sulvanite Cu3S4V (space group No. 215) was studied in r2SCAN+rVV10, where its mass per unit volume equals 4.04 g/cm^3, its formation energy with respect to competing phases equals -98 meV per atom and its E_coh equals 4.40 eV per atom. Experiment gives it a density of 4 g/cm³ (sulvanite, specific gravity).

Within GGA-PBE, RuY2 (space group No. 140) is found to have a mass per unit volume of 6.29 g/cm^3, a formation energy with respect to competing phases of 18 meV per atom, an E_coh of 5.35 eV per atom and an electronic density of states at the Fermi level N(E_F) of 0.72 per eV per atom.

Within r²SCAN, AlMg6Pt2Rh4 (space group No. 139) is found to have a mass per unit volume of 8.23 g/cm^3, a formation energy with respect to competing phases of 22 meV per atom, an E_coh of 4.34 eV per atom and an electronic density of states at the Fermi level N(E_F) of 0.25 per eV per atom.

Ga3Ni2 (space group No. 164) was studied in r²SCAN, where its mass per unit volume equals 7.98 g/cm^3, its formation energy with respect to competing phases equals -41 meV per atom, its E_coh equals 3.99 eV per atom and its electronic density of states at the Fermi level N(E_F) equals 0.26 per eV per atom.

Within r2SCAN+rVV10, AsBaCa (space group No. 139) is found to have a mass per unit volume of 4.36 g/cm^3, a formation energy with respect to competing phases of 2 meV per atom, an E_coh of 3.68 eV per atom and an electronic density of states at the Fermi level N(E_F) of 0.23 per eV per atom.

Within r2SCAN+rVV10, AcAs4KRh4 (space group No. 123) is found to have a mass per unit volume of 7.93 g/cm^3, a formation energy with respect to competing phases of 50 meV per atom, an E_coh of 4.84 eV per atom and an electronic density of states at the Fermi level N(E_F) of 0.51 per eV per atom.

NbP (space group Fm-3m) was studied in r2SCAN+rVV10, where its mass per unit volume equals 6.37 g/cm^3, its formation energy with respect to competing phases equals 406 meV per atom, its E_coh equals 5.88 eV per atom and its electronic density of states at the Fermi level N(E_F) equals 0.69 per eV per atom. In the lab, NbP (β-NbP) shows a density of 6.48 g/cm³.

monoclinic Li2SnO3 (space group C2/c) was studied in r²SCAN, where its mass per unit volume equals 5.03 g/cm^3, its formation energy with respect to competing phases equals -45 meV per atom and its E_coh equals 4.55 eV per atom. In the lab, it shows a density of 4.98 g/cm³ (β, single crystal, X-ray density, X-ray diffraction).